Simulation summary

r2SCAN run on Ca2CuZn3 [Fmmm] finished: average Bader charge of Ca = 1.38 e, average Bader charge of Cu = -0.81 e, average Bader charge of Zn = -0.65 e